tetragonal GeSb₂Te₄ (space group I4̄m2) by rSCAN (remark: doubtful: it includes the strain energy of another functional's geometry) => enthalpy of formation 0.02 eV atom⁻¹; vs measured: GeSb2Te4 (phase not stated): formation enthalpy = -92 kJ/mol
cubic NiCu₃ (space group Pm3̄m) by DFT (PBE) => enthalpy of formation 0.01 eV atom⁻¹
rhombohedral MoV₂TaO₆ (space group R3) by DFT (PBE) => enthalpy of formation -2.12 eV atom⁻¹
Pb3ZrTi2O9 (space group Cmmm) by LAK (remark: doubtful: it includes the strain energy of another functional's geometry) => enthalpy of formation -2.70 eV atom⁻¹